Computed values

film of trigonal Er2O2Se (01-11) on c-BN (110) by r2SCAN+rVV10 -> work of separation 0.95 J m-2, shortest film–substrate distance 1.48 Å, interfacial dipole energy -1.05 eV
film of rhombohedral AlF3 (10-14) on tetragonal InGaAs2 (112) [zincblende (110)] by r2SCAN+rVV10 -> work of separation 0.68 J m-2, shortest film–substrate distance 2.03 Å, interfacial dipole energy 1.59 eV
film of rhombohedral Bi4Se3 (0001) on cubic La2Hf2O7 (110) by r2SCAN+rVV10 (remark: this method failed a lab check: work of separation) -> work of separation 0.29 J m-2
film of cubic AuZn (110) on rock-salt NdS (100) by r2SCAN+rVV10 -> work of separation 1.46 J m-2, shortest film–substrate distance 3.00 Å, V_CPD 2.64 eV